- am-InGaZnO$_4$, In atom (with a share of the trapped electrons; neighbours O at 2.17, 2.21, 2.25 and 2.27 Å; nearest metal Ga at 2.74 Å; 1.7 Å from the defect) at an O vacancy (charge 0; the missing O was bonded to 1 In, 1 Ga and 2 Zn; nearest metals In at 1.7 Å, Ga at 1.7 Å, Zn at 2.4 Å, Zn at 2.8 Å and In at 3.6 Å): r2SCAN ΔSCF (remark: not checked against measurements; a learned potential made the glass) core-level In 3d binding-energy shift (relative to its element's mean in the defect-free film) -0.10 eV
- amorphous HfO$_2$ film on amorphous In$_2$O$_3$, In atom (bonded to 5 O at 2.07 to 2.18 Å; 1.4 Å into the amorphous In2O3 from the interface) in a stack: PBEsol ΔSCF on HSE06 geometries (remark: atoms' shifts narrowly missed their lab check; one small model of the interface) core-level In 3d binding-energy shift (relative to the mean line inside the amorphous In2O3) -0.06 eV, initial-state part of the In 3d shift (relative to the mean line inside the amorphous In2O3) -0.07 eV, final-state (screening) part of the In 3d shift (relative to the mean line inside the amorphous In2O3) 0.01 eV
- amorphous In-Ga-Zn-O (In:Ga:Zn = 3:1:2), In atom (neighbours O at 2.06, 2.12, 2.16 and 2.18 Å; H at 1.87 Å; nearest metal Zn at 3.08 Å; 1.87 Å from the defect) at an O vacancy holding one H (charge +1; as H on metal; the missing O was bonded to 3 In; nearest metals In at 2.1 Å, In at 2.2 Å, In at 2.6 Å, Zn at 3.3 Å and Zn at 3.5 Å): LAK ΔSCF on r2SCAN geometries (remark: not checked against measurements; a learned potential made the glass; without the cell's charged background, about 0.2 eV higher per unit of positive charge) core-level In 3d binding-energy shift (relative to its element's mean in the defect-free film) -0.11 eV
- indium gallium oxide (amorphous, 3 In per 1 Ga), In atom (neighbours O at 2.10, 2.10, 2.12, 2.17 and 2.21 Å; nearest metal In at 3.17 Å; 2.52 Å from the defect) at an O vacancy (charge +2; the missing O was bonded to 3 In and 1 Ga; nearest metals Ga at 1.9 Å, In at 2.3 Å, In at 2.5 Å, In at 2.5 Å and In at 3.4 Å): HSE06 ΔSCF on r2SCAN geometries (remark: not checked against measurements; a learned potential made the glass; includes a lasting rearrangement of the glass; without the cell's charged background, about 0.2 eV higher per unit of positive charge) core-level In 3d binding-energy shift (relative to its element's mean in the defect-free film) 0.18 eV
- amorphous In-Ga-Zn-O (In:Ga:Zn = 2:1:2), metal with a share of the trapped electrons at interstitial H (charge -1; with two electrons trapped on metals): HSE06 ΔSCF on r2SCAN geometries (remark: not checked against measurements; a learned potential made the glass; without the cell's charged background, about 0.2 eV higher per unit of positive charge; most sites may ionize in a larger cell; some sites aren't minima in HSE06; most sites include a lasting rearrangement of the glass; most sites are probably less stable than at charge +1) core-level In 3d binding-energy shift (relative to its element's mean in the defect-free film, mean over 19 sites where that is In) -0.57 eV, core-level In 3d binding-energy shift (relative to its element's mean in the defect-free film, lowest of 19 sites where that is In) -1.01 eV, core-level In 3d binding-energy shift (relative to its element's mean in the defect-free film, highest of 19 sites where that is In) -0.15 eV, core-level In 3d binding-energy shift (relative to its element's mean in the defect-free film, mean over the 10 sites where it's bonded to 4 O) -0.66 eV, core-level In 3d binding-energy shift (relative to its element's mean in the defect-free film, mean over the 8 sites where it's bonded to 5 O) -0.46 eV
- amorphous In-Ga-Zn oxide (In:Ga:Zn = 4:2:3), In atom (neighbours O at 2.15, 2.16, 2.17, 2.30 and 2.31 Å; H at 1.85 Å; nearest metal Ga at 3.12 Å; 1.85 Å from the defect) at an O vacancy holding two H (charge 0; as two H on metals; the missing O was bonded to 4 In; nearest metals In at 2.1 Å, In at 2.2 Å, In at 2.6 Å, In at 2.6 Å and In at 3.3 Å): LAK ΔSCF on r2SCAN geometries (remark: not checked against measurements; a learned potential made the glass) core-level In 3d binding-energy shift (relative to its element's mean in the defect-free film) 0.08 eV
- indium zinc oxide (amorphous, 5 In per 1 Zn), In atom (neighbours O at 2.11, 2.21, 2.22, 2.23 and 2.30 Å; H at 1.87 Å; nearest metal Zn at 3.08 Å; 1.87 Å from the defect) at interstitial H (charge -1; as H on metal; nearest metals In at 1.9 Å, In at 1.9 Å, Zn at 2.8 Å, Zn at 2.9 Å and In at 3.1 Å): r2SCAN ΔSCF (remark: not checked against measurements; a learned potential made the glass; usually not the lowest form at this charge; includes a lasting rearrangement of the glass; without the cell's charged background, about 0.2 eV higher per unit of positive charge) core-level In 3d binding-energy shift (relative to its element's mean in the defect-free film) 0.07 eV
- amorphous In-Ga-Zn oxide (In:Ga:Zn = 2:2:1), In atom (with a share of the trapped electrons; neighbours O at 2.18, 2.19, 2.22, 2.25 and 2.32 Å; nearest metal In at 2.86 Å; 4.14 Å from the defect) at interstitial H (charge -1; as a hydroxyl; nearest metals Ga at 2.3 Å, In at 2.4 Å, In at 2.4 Å, Zn at 2.5 Å and Ga at 2.5 Å): HSE06 ΔSCF on r2SCAN geometries (remark: not checked against measurements; a learned potential made the glass; it may ionize in a larger cell; metals trap two of the electrons, and in HSE06 such forms are almost never as stable as charge +1; without the cell's charged background, about 0.2 eV higher per unit of positive charge) core-level In 3d binding-energy shift (relative to its element's mean in the defect-free film) -0.82 eV